Simulation summary

Compound  Case  Theory  Remark  Result
M-phase (P21/c) HfO2 (111) film with 8 layers of metal ions and vacuum on both sides  double-sided H2O adsorption, 4 per side per 49 Å² cell  LDA on r²SCAN+rVV10 geometries  the same calculation in r2SCAN+rVV10 missed its lab check  E_surf (mean of both faces, relative to the crystal and free H2O at 0 K) -0.53 J m-2; average adsorption energy E_ads per H2O molecule, referenced to the clean slab (negative if favourable) -1.652 eV
a free-standing (112) film of 8 cation layers cut from tetragonal (P42/nmc) ZrO2  indexed on a 3.6 × 3.6 × 5.2 Å cell, with 1 × (3 O replaced by 2 N) on each face per 37 Å² cell  r²SCAN on r²SCAN+rVV10 geometries  not checked against measurements; it may have no barrier to the lower form; only metastable  E_surf (mean of both faces, relative to the crystal and free NH3 and H2O at 0 K) 3.55 J m-2; energy with respect to the bulk monoclinic (P21/c) phase and isolated NH3 and H2O molecules at 0 K 1105.2 meV per cation; total energy change from the clean film per replacement of 3 O by 2 N, with NH3 uptake and H2O release (exothermic if negative) 4.252 eV; magnitude of the vacuum potential step across the slab 0.18 eV
t-Hf0.5Zr0.5O2 (110) slab in vacuum (P42/nmc, 6 cation layers)  orientation given in the axes of a 3.6 × 3.6 × 5.2 Å cell, Hf planes alternating with Zr planes, 1 H2O per surface, in-plane cell area 26 Å²  r²SCAN+rVV10  this method missed its lab check; it may have no barrier to the lower form; only metastable  E_surf (mean of both faces, relative to the crystal and free H2O at 0 K) 0.91 J m-2; average adsorption energy E_ads per H2O molecule, referenced to the clean slab (negative if favourable) -2.095 eV